Crystal & Method & Remark & Result \\
\hline
R-3m NaInS2(10-14) on R-3m NaHoS2(10-14) & r²SCAN+rVV10 & - & W_sep 1.10 J m⁻²; shortest distance across the interface 2.67 angstrom; interface dipole Δ 0.401 eV \\
yttrium(0001) on top of yttrium fluoride (111) & r²SCAN+rVV10 & this method failed a lab check: a work of adhesion's change between two substrates & W_sep 1.25 J m⁻²; work of adhesion W_ad (at most 2γ_metal) 1.25 J m⁻²; angle of contact 88.2 deg \\
P63/mmc Ti2AlC(0001) on P-3m1 La2O2S(0001) & r²SCAN+rVV10 & this method failed a lab check: work of separation & W_sep 2.30 J m⁻² \\
monoclinic niobium pentoxide (100) on a monoclinic ScAl3N4(010) [wurtzite (11-20)] substrate & r²SCAN+rVV10 & - & W_sep 2.67 J m⁻²; shortest distance across the interface 1.84 angstrom; interface dipole Δ 1.97 eV \\